Q: What does r²SCAN give for NbAuGaAl [Pmmm]?
A: The EFG tensor eigenvalue Vzz for Au is 28.3 ×10²¹ V/m² and the gold electric field gradient (EFG) asymmetry parameter is 0.34.

Q: What does r²SCAN give for the 197Au Mössbauer spectrum of Ba3AuIn3 [C2/m]?
A: The Mössbauer quadrupole splitting of gold is -2.80 mm/s, the EFG tensor eigenvalue Vzz for Au is -25.5 ×10²¹ V/m² and the gold electric field gradient (EFG) asymmetry parameter is 0.46.